Calculated properties

- Ag5Al, film with its surfaces parallel to the (11-20) planes, parent-cubic {110} orientation, thickness of about 9 Å, with replacement of the outermost silver by gold: DFT-PBEsol (remark: doubtful: a label or description may not fit the structure that was computed) distance from a replaced site to the nearest atom of the rest of the film 2.569 Å
- Nb6Ru7 (space group R-3m), (10-11) surface, 8.7 Å film: DFT-PBEsol surface energy 2.76 J/m2